Simulation summary

LuO6ScY2 (P21/c), (010) face, 10.9 Å thick film; r²SCAN; electron affinity: 1.84 eV
CuLa3O6, slab cut parallel to the (110) plane, ≈10-Å-thick layer, indices in the ordered crystal's lattice basis; HSE; electron affinity: 3.91 eV
As2Ga2In3Sb3 (R3m), (11-20) face, 8.8 Å thick film; HSE; electron affinity: 3.70 eV
LiCN4H2O (P-1), two-dimensional (2D) nanosheet, 2L; HSE12; electron affinity: 0.71 eV
In3NP2 (Cmc21), (110) face, 3.8 Å thick film; N12; electron affinity: 3.21 eV
rock-salt lead(II) sulfide, (110) face, 10.4 Å thick film; r²SCAN; electron affinity: 4.19 eV; vs measured: PbS (Fm-3m): electron affinity 4.6 eV (300 K)
MgHgS2 (Pna21), (100) surface, 3.5 Å film; GGA-PBEsol; electron affinity: 3.73 eV
Cs2Se4TlV (I-42m), (100) face, 4.2 Å thick film; r²SCAN; electron affinity: 3.33 eV
cotunnite (lead(II) chloride) (Pnma), (110) face, 5.4 Å thick film; mTASK; electron affinity: 1.63 eV
Br3CsZn (C2/m), (110) face, 7.7 Å thick film; TPSS; electron affinity: 2.26 eV
La2OS2, slab cut parallel to the (010) plane, ≈8-Å-thick layer, indices in the ordered crystal's lattice basis; LDA; electron affinity: 2.91 eV
beryllia (P63/m), (0001) face, 4.1 Å thick film; GGA-PBEsol; electron affinity: 1.80 eV; vs measured: BeO (P63mc): electron affinity 1.5 eV